DFT results

Compound	Symmetry	Functional	CIE 1976 lightness	Colour parameter a*	Colour coordinate b*	CIE 1976 a,b chroma
Eu3Rh4Al12	P63/mmc	r2SCAN meta-GGA	74	0.00	-4	4
LaNi2Sn4Sr	Amm2	r2SCAN meta-GGA	72	3	1	3
SeTe2Y6	C2/m	r2SCAN+rVV10	74	-1	9	9
Pt2SnY	P2_1/m	r2SCAN meta-GGA	79	0.00	4	4
P4Re3	C2/m	r2SCAN meta-GGA	72	0.00	1	1
Ni4P3Sr	P4/mmm	r2SCAN meta-GGA	78	2	20	21
Nb3S6Sb2	P6_3/mcm	r2SCAN meta-GGA	68	4	0.00	4
RhRuTi2	Fm-3m	r2SCAN meta-GGA	76	2	-4	4
BiCu3Cr4O12	Im-3	r2SCAN+U	55	-2	-6	6
Ba2O4SrY	P2/m	r2SCAN meta-GGA	40	29	26	39
La2Ga3Al2	Cmcm	r2SCAN meta-GGA	81	-1	1	1
Sc3Ru	Immm	r2SCAN meta-GGA	75	-4	0.00	4